According to PET-OMat-S+D3(BJ) (machine-learned potential), ordered GaSe0.75S0.25 in Pmc2_1 has a B0 of 30 GPa.
At the PET-OMat-S (machine-learned potential) level, Fe2Co3PtNi2 in Cmmm shows a B0 of 186 GPa.
At the PET-OMat-S+D3(BJ) (machine-learned potential) level, ordered Ba2Cu2Te0.5S0.5Se2 in P-1 shows a B0 of 49 GPa.
According to SevenNet-l3i5 (machine-learned potential), HfO2 in P4_2/nmc has a B0 of 174 GPa. Measurements on HfO2 (PbCl2 type, Pnma) find a bulk modulus of 340 GPa.
According to DFT (PBEsol), ZrAgAl in P-62m has a B0 of 124 GPa.
According to DFT (PBEsol), HfTa2TiSi2 in Pmc21 has a B0 of 185 GPa.
At the CHGNet 0.3.0 (machine-learned potential) level, Ba3Fe2O8 in R-3m shows a B0 of 58 GPa.
According to SevenNet-l3i5 (machine-learned potential), Ca2La2InSnGe4 in P2/m has a B0 of 53 GPa.
According to EAM (force field), Mg4PdAl in I422 has a B0 of 59 GPa.
At the r2SCAN+D3(BJ) level, Ca2HFBr2 in P-4m2 shows a B0 of 30 GPa.
At the DFT (PBEsol) level, Mn2Fe2Co in R3m shows a B0 of 310 GPa.
According to DFT (PBEsol), Nb3W5Mo8 in Cmmm has a B0 of 273 GPa.
At the GFN1-xTB (tight binding) level, ordered In0.25Ga0.75P0.75As0.25 in Pm shows a B0 of 69 GPa.
At the DFT (PBEsol) level, BaCuSbTe3 in P21/m shows a B0 of 34 GPa.
According to DFT (PBEsol), Ru5Rh3Pt2 in P3m1 has a B0 of 314 GPa.
At the DFT (PBEsol) level, YNp3Sb4 in Pm-3m shows a B0 of 68 GPa.
According to DFT (PBEsol), YRhZn3Cd in R3m has a B0 of 105 GPa.
At the DFT (PBEsol) level, TiMnTe8 in P422 shows a B0 of 33 GPa.
According to PET-OMat-S (machine-learned potential), Sc3MnNi6Cu6 in R3 has a B0 of 116 GPa.
At the DFT (PBEsol) level, SrIn2I4 in C2/m shows a B0 of 11 GPa.
At the DFT (PBEsol) level, SrZn2Al5 in Immm shows a B0 of 65 GPa.
According to DFT (PBEsol), RuRhAlSi in F-43m has a B0 of 242 GPa.
According to r2SCAN meta-GGA, BaAgHgGa3 in P6_3/mmc has a B0 of 55 GPa.
At the MACE-MPA-0 (machine-learned potential) level, SrLa5Ag6 in Cmmm shows a B0 of 44 GPa.
According to PET-MAD-S 1.6+D3(BJ) (machine-learned potential), ordered Al0.125In0.625Ga0.25Te0.5Se0.5 in Pm has a B0 of 28 GPa.
According to optB88-vdW, Li6Be3Si2Ge in Imm2 has a B0 of 62 GPa.
At the SevenNet-l3i5 (machine-learned potential) level, Ba3Sr2Pt in Immm shows a B0 of 24 GPa.
According to DFT (PBEsol), SrLa4Se5 in I4/mmm has a B0 of 70 GPa.
At the DFT (PBEsol) level, Ag7Cu in P4/mmm shows a B0 of 123 GPa.
At the DFT (PBEsol) level, Nb4NiAs in P4/mcc shows a B0 of 201 GPa.
At the r2SCAN meta-GGA level, CsCaHClF in Pmmm shows a B0 of 32 GPa.
According to r2SCAN meta-GGA, Ta4Pd in P-1 has a B0 of 207 GPa.